DFT results

Compound  Symmetry  Method  Result  measured
Mn2GeO4  No. 227  PBE  total magnetic moment per atom 0.00 μB/atom  -
SrCuGe3  I4mm  r2SCAN  volume per atom 19.9 Å³/atom  -
Ba3Ru2Nb2O12  No. 123  r2SCAN  highest magnetic moment on any atom 1.13 μ_B; magnetisation μ0M 0.19 T; unsigned degree of spin polarisation at EF 92 %; ferromagnetic stabilization energy relative to the lowest competing magnetic order 1 meV per magnetic atom  -
RbCrH2S  Cmcm  r2SCAN  density 2.78 g/cm3; atomization energy per atom 3.00 eV per atom  -
Hf2V3Al  No. 194  PBE  volume per atom 16.8 Å³/atom  -
Sr2CoMnO6  Fm-3m  r2SCAN+U  density 5.63 g/cm3; energy relative to the most stable decomposition products 62 meV atom⁻¹; density of states at the Fermi level 0.41 per eV per atom  -
Cs3SbS4  No. 161  HSE06  theoretical Eg (direct) 3.43 eV  -
CrTcCl6  R3  r2SCAN+U  total magnetic moment per atom 0.00 μB/atom  -
RbLiBeCl4  No. 40  PBE  ΔEf -1.78 eV per atom  -
Co3S2Br2  No. 115  r2SCAN+rVV10  theoretical Eg (direct) 1.10 eV  -
Gd2Ru3Ge5  No. 72  r2SCAN  volume per atom 17.7 Å³/atom  -
SrAu2SnSe4  No. 23  HSEsol  volume per atom 27.6 Å³/atom  -
Cu2Sb-type MnZnSb  -  r2SCAN  density 7.28 g/cm3; atomization energy per atom 2.42 eV per atom; density of states at the Fermi level 0.418 per eV per atom  density = 7.11 g/cm³ (ZrSiSe type, refined occupancies Mn 0.889, Zn 0.942, X-ray diffraction)
L21 Co2ZrAl  -  r2SCAN  modulus of rigidity 98.4 GPa; Young's modulus of elasticity 242 GPa  -
RuMoBr6  No. 25  r2SCAN+U+rVV10  volume per atom 28.0 Å³/atom  -
CsRbTe2  No. 26  r2SCAN+rVV10  density 4.74 g/cm3; energy relative to the most stable decomposition products 9 meV atom⁻¹; atomization energy per atom 2.71 eV per atom  -